BiMgZnInO6 (space group R3), carriers: electrons by HSE06 (remark: or more) → smallest HSE06 direct gap between the first and second conduction bands near the band edge 3 eV